compound	system	theory	minimum bond distance r_min(Hf–O) [Å]	longest Hf–O bond length [Å]	d(Hf–O_ads) [Å]
hydroxylated monoclinic HfO2(-111) surface (2.3 terminal OH/nm², 2.3 bridging OH/nm²)	surface Hf atom (bonded to 6 O, and to O of the adsorbate; 1.8 Å below the adsorbate-free surface's top heavy atom) beside intact adsorbed BuOH, surface coverage 0.76 nm⁻²	r²SCAN+rVV10	2.06	2.26	2.26